Computed values

hcp cadmium in P63/mmc, no. 194 by DFT-PBE -> density of states within about 0.4 eV of the Fermi level 0.269 states/eV per atom
CdZn4S5 in R3m, (11-20) surface, 3.8 Å film by DFT-PBE (remark: doubtful: it includes the strain energy of another functional's geometry) -> surface energy 0.36 J/m2